Computed values

Ba$_5$La in P2/m
functional: r²SCAN
Ba 5d projected DOS at the Fermi level (states/eV per Ba atom): 0.81
La 5d projected DOS at the Fermi level (states/eV per La atom): 1.17
La 4f projected DOS at the Fermi level (states/eV per La atom): 0.094

InHF in C2/m
functional: r²SCAN+rVV10
In 5s projected DOS at the Fermi level (states/eV per In atom): 0.045
In 5p projected DOS at the Fermi level (states/eV per In atom): 0.12
H 1s projected DOS at the Fermi level (states/eV per H atom): 0.002
F 2p projected DOS at the Fermi level (states/eV per F atom): 0.012

ScRh$_6$Al$_5$ in Cmmm
functional: r²SCAN
Sc 3d projected DOS at the Fermi level (states/eV per Sc atom): 0.19
Rh 4d projected DOS at the Fermi level (states/eV per Rh atom): 0.27
Al 3p projected DOS at the Fermi level (states/eV per Al atom): 0.14

Ca$_3$Pd$_2$Au$_9$ in Immm
functional: r²SCAN
Ca 3d projected DOS at the Fermi level (states/eV per Ca atom): 0.24
Pd 4d projected DOS at the Fermi level (states/eV per Pd atom): 0.27
Au 5d projected DOS at the Fermi level (states/eV per Au atom): 0.084

ScCoRhSn in F$\bar{4}$3m
functional: r²SCAN
Sc 3d projected DOS at the Fermi level (states/eV per Sc atom): 0.32
Co 3d projected DOS at the Fermi level (states/eV per Co atom): 0.21
Rh 4d projected DOS at the Fermi level (states/eV per Rh atom): 0.24
Sn 5s projected DOS at the Fermi level (states/eV per Sn atom): 0.019
Sn 5p projected DOS at the Fermi level (states/eV per Sn atom): 0.21

HfFeNiAl in F-43m
functional: r²SCAN
Hf 5d projected DOS at the Fermi level (states/eV per Hf atom): 0.36
Fe 3d projected DOS at the Fermi level (states/eV per Fe atom): 0.58
Ni 3d projected DOS at the Fermi level (states/eV per Ni atom): 0.39
Al 3p projected DOS at the Fermi level (states/eV per Al atom): 0.21

Mn$_2$Te$_3$ in P2$_1$/m
functional: r²SCAN
Mn 3d projected DOS at the Fermi level (states/eV per Mn atom): 0.17
Te 5s projected DOS at the Fermi level (states/eV per Te atom): 0.007
Te 5p projected DOS at the Fermi level (states/eV per Te atom): 0.53

Co$_4$PdIn$_5$ in P4/mmm
functional: r²SCAN
Pd 4d projected DOS at the Fermi level (states/eV per Pd atom): 0.19
Co 3d projected DOS at the Fermi level (states/eV per Co atom): 0.74
In 5s projected DOS at the Fermi level (states/eV per In atom): 0.026
In 5p projected DOS at the Fermi level (states/eV per In atom): 0.16

K2PaTe3O12 in R-3m
functional: r²SCAN
Pa 6d projected DOS at the Fermi level (states/eV per Pa atom): 0.045
Pa 5f projected DOS at the Fermi level (states/eV per Pa atom): 0.20
Te 5s projected DOS at the Fermi level (states/eV per Te atom): 0.15
Te 5p projected DOS at the Fermi level (states/eV per Te atom): 0.016
O 2p projected DOS at the Fermi level (states/eV per O atom): 0.046

Sc$_3$Pd$_2$Ag$_4$ in C2/c
functional: r²SCAN
Sc 3d projected DOS at the Fermi level (states/eV per Sc atom): 0.90
Pd 4d projected DOS at the Fermi level (states/eV per Pd atom): 0.12
Ag 4d projected DOS at the Fermi level (states/eV per Ag atom): 0.050

Mn$_2$RuN in R3m
functional: r²SCAN
Mn 3d projected DOS at the Fermi level (states/eV per Mn atom): 0.48
Ru 4d projected DOS at the Fermi level (states/eV per Ru atom): 0.86
N 2p projected DOS at the Fermi level (states/eV per N atom): 0.22

Sc$_4$SnSiN in Cmcm
functional: r²SCAN
Sc 3d projected DOS at the Fermi level (states/eV per Sc atom): 1.16
Sn 5s projected DOS at the Fermi level (states/eV per Sn atom): 0.009
Sn 5p projected DOS at the Fermi level (states/eV per Sn atom): 0.11
Si 3p projected DOS at the Fermi level (states/eV per Si atom): 0.12
N 2p projected DOS at the Fermi level (states/eV per N atom): 0.050

Ta3Ru in Cmcm
functional: r²SCAN
Ta 5d projected DOS at the Fermi level (states/eV per Ta atom): 0.41
Ru 4d projected DOS at the Fermi level (states/eV per Ru atom): 0.27

La$_2$Pd$_4$Ga$_5$ in Fmmm
functional: r²SCAN
La 5d projected DOS at the Fermi level (states/eV per La atom): 0.47
La 4f projected DOS at the Fermi level (states/eV per La atom): 0.071
Pd 4d projected DOS at the Fermi level (states/eV per Pd atom): 0.15
Ga 4s projected DOS at the Fermi level (states/eV per Ga atom): 0.032
Ga 4p projected DOS at the Fermi level (states/eV per Ga atom): 0.31

Ti6PdC4 in Cmcm
functional: r²SCAN
Ti 3d projected DOS at the Fermi level (states/eV per Ti atom): 0.49
Pd 4d projected DOS at the Fermi level (states/eV per Pd atom): 0.19
C 2p projected DOS at the Fermi level (states/eV per C atom): 0.069

La3Ag3Au2 in P-62m
functional: r²SCAN
La 5d projected DOS at the Fermi level (states/eV per La atom): 1.22
La 4f projected DOS at the Fermi level (states/eV per La atom): 0.14
Ag 4d projected DOS at the Fermi level (states/eV per Ag atom): 0.040
Au 5d projected DOS at the Fermi level (states/eV per Au atom): 0.057

V$_6$RhAu in Pm$\bar{3}$
functional: r²SCAN
V 3d projected DOS at the Fermi level (states/eV per V atom): 1.15
Rh 4d projected DOS at the Fermi level (states/eV per Rh atom): 0.48
Au 5d projected DOS at the Fermi level (states/eV per Au atom): 0.27

Y$_2$Pd$_3$CuSn$_4$ in P$\bar{4}$m2
functional: r²SCAN
Y 4d projected DOS at the Fermi level (states/eV per Y atom): 0.69
Pd 4d projected DOS at the Fermi level (states/eV per Pd atom): 0.21
Cu 3d projected DOS at the Fermi level (states/eV per Cu atom): 0.11
Sn 5s projected DOS at the Fermi level (states/eV per Sn atom): 0.064
Sn 5p projected DOS at the Fermi level (states/eV per Sn atom): 0.37

PrAg2In in Fm-3m
functional: r²SCAN
Pr 5d projected DOS at the Fermi level (states/eV per Pr atom): 0.67
Ag 4d projected DOS at the Fermi level (states/eV per Ag atom): 0.041
In 5s projected DOS at the Fermi level (states/eV per In atom): 0.014
In 5p projected DOS at the Fermi level (states/eV per In atom): 0.39

CsCr3F9 in P6/mmm
functional: r²SCAN+U
Cr 3d projected DOS at the Fermi level (states/eV per Cr atom): 0.35
F 2p projected DOS at the Fermi level (states/eV per F atom): 0.016

CaNb$_3$Se$_6$ in P6$_3$/mcm
functional: r²SCAN
Ca 3d projected DOS at the Fermi level (states/eV per Ca atom): 0.094
Nb 4d projected DOS at the Fermi level (states/eV per Nb atom): 1.08
Se 4p projected DOS at the Fermi level (states/eV per Se atom): 0.10

Ca2Ir3Ge5 in Ibam
functional: r²SCAN
Ca 3d projected DOS at the Fermi level (states/eV per Ca atom): 0.23
Ir 5d projected DOS at the Fermi level (states/eV per Ir atom): 0.37
Ge 4s projected DOS at the Fermi level (states/eV per Ge atom): 0.040
Ge 4p projected DOS at the Fermi level (states/eV per Ge atom): 0.27

CrRu$_3$ in Pmm2
functional: r²SCAN
Cr 3d projected DOS at the Fermi level (states/eV per Cr atom): 0.71
Ru 4d projected DOS at the Fermi level (states/eV per Ru atom): 0.86

La$_2$Ni$_4$Ga$_3$Sn in P$\bar{4}$m2
functional: r²SCAN
La 5d projected DOS at the Fermi level (states/eV per La atom): 0.76
La 4f projected DOS at the Fermi level (states/eV per La atom): 0.081
Ni 3d projected DOS at the Fermi level (states/eV per Ni atom): 0.57
Ga 4s projected DOS at the Fermi level (states/eV per Ga atom): 0.060
Ga 4p projected DOS at the Fermi level (states/eV per Ga atom): 0.63
Sn 5s projected DOS at the Fermi level (states/eV per Sn atom): 0.022